First-principles data

With r²SCAN, we obtain for palladium platinum germanide (PdPtGe) (P6_3mc, No. 186) a density of states within about 0.2 eV of the Fermi energy of 0.312 states/eV per atom, an intraband plasma frequency ω_p (isotropic average) of 6.404 eV, a ħω_p,ab of 6.546 eV, an intraband plasma frequency ω_p (E ∥ c) of 6.110 eV, a direction-averaged ρλ of 11.08 10⁻¹⁶ Ω m² and a ρ_0λ within the basal plane of 10.77 10⁻¹⁶ Ω m².
With PBEsol+SOC, we obtain for FeCuO (P4/nmm) (remark: not the ground state) a density of states within about 0.2 eV of the Fermi energy of 0.679 states/eV per atom, a highest spin moment of any atom of 2.891 μB and a maximum magnitude of the site-projected orbital moment of 0.030 μB.
With HSE06, we obtain for intermetallic Mg2InGa (P4/mmm, No. 123) a density of states within about 0.2 eV of the Fermi energy of 0.306 states/eV per atom.
Calculations on intermetallic Zr3Pb (P6_3/mmc, No. 194) with PBEsol+SOC yield a density of states within about 0.2 eV of the Fermi energy of 0.868 states/eV per atom.
Calculations on hafnium tantalum carbide (HfTa3C4) (Pm-3m, No. 221) with rSCAN yield a density of states within about 0.2 eV of the Fermi energy of 0.270 states/eV per atom.
With WC, we obtain for intermetallic AlRhPdZn (F-43m, No. 216) a density of states within about 0.2 eV of the Fermi energy of 0.434 states/eV per atom and an average electron speed at the Fermi level of 5.447 10⁵ m/s.
Calculations on intermetallic Pt2InSn (P4/mmm, No. 123) (in the unit cell of Rh2InSn) with r²SCAN yield a density of states within about 0.2 eV of the Fermi energy of 0.289 states/eV per atom, an average electron speed at the Fermi level of 9.636 10⁵ m/s, an intraband plasma frequency ω_p (isotropic average) of 7.214 eV, a ħω_p,ab of 6.858 eV, an intraband plasma frequency ω_p (E ∥ c) of 7.877 eV and a direction-averaged ρλ of 10.03 10⁻¹⁶ Ω m².
With PBEsol, we obtain for Zr6C2N (P-31m, No. 162) a density of states within about 0.2 eV of the Fermi energy of 0.915 states/eV per atom.
Calculations on Ba2SrAu (P4/mmm) with PBEsol yield a density of states within about 0.2 eV of the Fermi energy of 0.985 states/eV per atom, an average electron speed at the Fermi level of 3.197 10⁵ m/s, a Voigt–Reuss–Hill shear modulus of 9.97 GPa, a Hill Young's modulus E_H of 25.38 GPa, a c11 of 41.48 GPa and a c12 of 8.82 GPa.
With r²SCAN, we obtain for fcc Ca (Fm-3m) a density of states within about 0.2 eV of the Fermi energy of 1.165 states/eV per atom, an average electron speed at the Fermi level of 4.492 10⁵ m/s, an intraband plasma frequency ω_p (isotropic average) of 4.626 eV and a direction-averaged ρλ of 12.77 10⁻¹⁶ Ω m².
Calculations on RuN2 (Pnnm) (at 9 GPa) with PBEsol yield a density of states within about 0.2 eV of the Fermi energy of 0.348 states/eV per atom.
Calculations on Ta6BSi2 (P-62m) with LDA yield a density of states within about 0.2 eV of the Fermi energy of 1.023 states/eV per atom.
Calculations on Sc2Ni2Si (Immm) with vdW-DF2 yield a density of states within about 0.2 eV of the Fermi energy of 0.828 states/eV per atom.
Calculations on intermetallic NbCu (P4/mmm, No. 123) with r²SCAN yield a density of states within about 0.2 eV of the Fermi energy of 0.839 states/eV per atom, an average electron speed at the Fermi level of 5.178 10⁵ m/s, an intraband plasma frequency ω_p (isotropic average) of 7.453 eV, a ħω_p,ab of 8.280 eV, an intraband plasma frequency ω_p (E ∥ c) of 5.434 eV and a direction-averaged ρλ of 5.904 10⁻¹⁶ Ω m².
With LDA, we obtain for Ta2NbAsSb2 (Amm2, No. 38) a density of states within about 0.2 eV of the Fermi energy of 0.202 states/eV per atom.
With WC, we obtain for hafnium palladium silver silicide (HfPdAgSi2) (I-4m2, No. 119) (in the unit cell of HfPdCuSi2) a density of states within about 0.2 eV of the Fermi energy of 0.280 states/eV per atom.